When the recoil ejection of SiBr3(SiH) from the surface of initially clean Si(100)-p(2×2) (asymmetric dimers) with 6.8 HBr/nm² added (one run with SiBr3(SiH) recoiling as a unit at an initial 7.341 eV along the outward normal, bound to the surface by 2 Si–Si bonds, its Si starting 3.10 Å below the uppermost atom, 1.18 nm² supercell at 0 K) is calculated with r2SCAN molecular dynamics, the magnetic moment within the SiBr3(SiH)'s atomic spheres (at 453.15 fs) is 0.00 μB and the magnetic moment within the SiBr3(SiH)'s atomic spheres (at 614.63 fs) is 0.00 μB.